Computed values

When Cs2PdC2 in P-3m1 is calculated with GW (G₀W₀@PBE), the calculated E_g (direct) is 2.406 eV.
When orthorhombic PtNi₃ in No. 47 (uniaxial [010] strain of +1.6%) is calculated with DFT (PBE), the magnetization M is 0.56 Bohr magnetons per atom. Experiment gives unstrained Ni0.75Pt0.25 (alloy) a saturation moment per atom of 0.44 μB.
We ran DFT (LDA) on orthorhombic NbTi₃Si₄ in No. 47 (under biaxial strain of +0.75% in the (100) plane) and found that its average DOS within approximately ±0.2 eV of the Fermi level is 0.565 states/eV per atom, its strain energy E_s is 1.093 meV per atom and its average in-plane stress (tensile positive) is 1.653 GPa.
When monoclinic Lu₃In₂N₅ in No. 12 is calculated with SevenNet-l3i5 (machine-learned potential), the arithmetic mean of the Voigt and Reuss shear moduli is 92.87 GPa, the modulus of elasticity (Hill average) is 236.6 GPa, the Poisson's ratio from the Hill-averaged bulk and shear moduli is 0.274, the v_L (polycrystal) is 5.370 km s⁻¹, the polycrystalline transverse sound velocity is 2.997 km s⁻¹ and the θ_D^el is 419.9 K.
When trigonal AgCu in No. 156 is calculated with DFT (PBEsol), the volume per atom is 14.2 A^3/atom.
When monoclinic Sc₃InN₄ in No. 12 is calculated with DFT (PBE), the m_e* is 0.41 m_e.
We ran DFT (PBEsol) on a sheet of FeGaO2Cl2 (on the lattice of FeAlO2Cl2) and found that its average DOS within approximately ±0.2 eV of the Fermi level is 0.547 states/eV per atom, its spin polarization near E_F is -38.41 % and its maximum local spin moment is 3.347 Bohr magnetons.
We ran WC on a sheet of In2ClBr and found that its m_e* is 0.34 m_e.
When Sc3Ga2AlN6 in C2/m is calculated with DFT (PBEsol), the E_form is -1.28 eV/atom.
We ran DFT (r2SCAN) on orthorhombic Nb₂WTiO₈ in No. 47 (remark: doubtful: it includes the strain energy of another functional's geometry) and found that its E_form is -2.59 eV/atom.
When hexagonal CrTi₆C₄Al in No. 187 (under biaxial strain of +0.5% in the (0001) plane) is calculated with DFT (PBE), the average DOS within approximately ±0.4 eV of the Fermi level is 0.442 states/eV per atom, the spin polarization near E_F is 5.80 %, the maximum local spin moment is 2.567 Bohr magnetons, the strain energy E_s is 0.662 meV per atom and the average in-plane stress (tensile positive) is 1.851 GPa.
When tetragonal In₂O₂BrI in No. 99 is calculated with B3LYP, the calculated E_g (direct) is 1.629 eV.
We ran DFT (r2SCAN) on monoclinic In₇AlN₈ in No. 8 and found that its volume per atom is 14.8 A^3/atom.
We ran PBE+D3(BJ) on 2H-tungsten diselenide (under 6 GPa pressure) and found that its lattice parameter a is 3.222 angstrom, its lattice parameter c is 12.21 angstrom, its density ρ is 10.34 g cm⁻³, its average nearest-neighbor distance is 2.516 angstrom, its minimum distance from Se to its nearest neighbors is 2.516 angstrom and its maximum distance from Se to its first-shell neighbors is 2.516 angstrom. As measured, WSe2 (2H, P63/mmc) at ambient pressure has a = 3.286 Å. As measured, WSe2 (P63/mmc) at ambient pressure has a density of 9.32 g/cm³.
When tetragonal Ti₂Ta₂VN₅ in No. 107 is calculated with RPBE, the volume per atom is 10.2 A^3/atom.
When trigonal Mo₄S₄Se₃Te in No. 156 is calculated with PBE+D3(BJ) (remark: doubtful: the gap is so narrow that the bands may be inverted), the m_e* is 0.61 m_e.